crystal	system	method	²⁷Al quadrupolar coupling constant [MHz]	atomic spin population (Voronoi partitioning) [electrons]
aluminum nitride (AlN)	Zr substitutional on Al next to a Mg substitutional on Al, charge +1, spin 1/2, about Cs symmetry, nucleus: Al with 4 N at 1.87 to 1.91 Å, 1.91 Å from the atom with the most spin	r2SCAN on HSE06 geometries	4.85	-0.004
alpha-Al₂O₃	Al vacancy next to a Ga substitutional on Al, charge -2, spin 1/2, about C1 symmetry, nucleus: Al with 6 O at 1.90 to 1.94 Å, part of the defect, 3.79 Å from the atom with the most spin	DD-PBE0 on HSE06 geometries	4.00	0.000